Q: What does LDA give for In4P3N [P-43m]?
A: The electronic density of states near the Fermi level (within about 0.4 eV) is 0.143 states/eV per atom.

Task: estimate the r2SCAN result for rhombohedral Li₃SbS₃Te [R3m, No. 160].
Answer: lowest optical-branch frequency at the BZ center (negative for an imaginary mode) 58.71 cm^-1, mean high-frequency relative permittivity 3.374, orientationally averaged refractive index in the long-wavelength limit 1.837 and refractive index difference n_e − n_o 0.118

Task: estimate the r2SCAN result for trigonal InGaN₂ [P3m1, No. 156] (-3% [0001] uniaxial strain, lateral dimensions fixed).
Answer: energy relative to the unstrained structure 12.80 meV atom⁻¹ and uniaxial stress (tension positive) -9.800 GPa

Task: estimate the PET-OMat-S (machine-learned potential) result for TaNb2Mo5 [I4/mmm] (-1.5% biaxial strain in the (001) plane).
Answer: average volume per atom 16.3 Å^3/atom

Task: estimate the MS2 result for tetragonal LiO₄Cl [I4̄2m, No. 121].
Answer: E_form -0.58 eV/atom
Measurements on LiO4Cl (Pnma) find a formation enthalpy of -380.74 kJ/mol (298.15 K).

Q: What does PET-OMat-S (machine-learned potential) give for rhombohedral NiMoO₃ [R3̄, No. 148] ((0001)-plane biaxial strain: +1%) (remark: doubtful: it relaxed to a cell whose proportions differ from the given one's by over 8%; without LO-TO splitting)?
A: The highest-frequency Γ mode without LO–TO splitting is 600 cm^-1.

Q: What does MACE-MPA-0 (machine-learned potential) give for Cs2KCuF6 [Fm-3m] (-0.8% biaxial strain in the (111) plane)?
A: The lowest optical-branch frequency at the BZ center (negative for an imaginary mode) is 56.02 cm^-1.

Task: estimate the SCAN result for tetragonal Ba₃InO₄F [I4/mcm, No. 140].
Answer: theoretical smallest valence-to-conduction band gap at the same k-point 3.765 eV

Task: estimate the HSE06 result for HfTiGe4 [Amm2].
Answer: K_0 121 GPa

Task: estimate the optB86b-vdW+U result for monoclinic Mg₂Sb₂O₇ [C2/m, No. 12].
Answer: theoretical electronic band gap 2.08 eV

Task: estimate the HISS result for tetragonal Mg₄IrCu [I422, No. 97] (external pressure of 2.5 GPa) (remark: without LO-TO splitting).
Answer: highest-frequency Γ mode without LO–TO splitting 317 cm^-1

Q: What does r2SCAN give for cubic TaNb₂Ru [F4̄3m, No. 216]?
A: The volumetric mass density is 11.70 g cm⁻³, the average nearest-neighbour interatomic distance is 2.784 Å, the unit cell dimension a is 6.429 Å and the average distance from the Nb site to its 8 nearest neighbors is 2.784 Å.

Task: estimate the r2SCAN+SOC result for trigonal CsRbLiInH₆ [P3m1, No. 156].
Answer: hole effective mass (harmonic mean over directions) 0.875 m_0

Task: estimate the SG4 result for tetragonal VSe₄ [P4/mcc, No. 124].
Answer: K_0 57 GPa

Q: What does HISS give for Nb2MoPd [P4/mmm]?
A: The K_0 is 219 GPa.

Task: estimate the r2SCAN+SOC result for rhombohedral TiTa₄ [R3̄m, No. 166] ((0001)-plane biaxial strain: -2.4%).
Answer: average volume per atom 17.4 Å^3/atom